{"compound": "Cu diffusion along the (20-21)[1-210] symmetric tilt grain boundary in hcp Ru", "method": "DFT-r2SCAN", "remark": "this method missed its lab check", "segregation energy from its most stable site in bulk Ru (negative if bound) [eV]": -0.57}